Computed values

Within r²SCAN+rVV10, the antimony(0001)/YPt₃(111) interface is found to have an interface separation energy of 1.78 J m-2, a shortest nearest-neighbor distance across the interface of 2.57 Å and a Φ(Sb) − Φ(YPt₃) of -0.02 eV. tungsten(110) on molybdenum disilicide (110) (molybdenum disilicide type) was studied in r²SCAN+rVV10, where its work of interfacial separation per unit area equals 5.08 J m-2, its adhesion work (no more than twice the surface energy of the metal) equals 5.08 J m-2, its equilibrium wetting angle θeq equals 73 ° and its interface distance d_int equals 2.25 Å.